Simulation summary

Calculations on CaFeF₆ [P1̄] with r²SCAN+U shifted to the HSE06 gap yield a refractive index in the long-wavelength limit of 1.64, an electronic contribution to the dielectric constant of 2.68, a real part of the complex refractive index at 589 nm of 1.72, a birefringence Δn at long wavelengths of 0.122, a birefringence Δn at 589 nm of 0.129 and a direct absorption onset at α = 1 μm⁻¹ of 2.29 eV.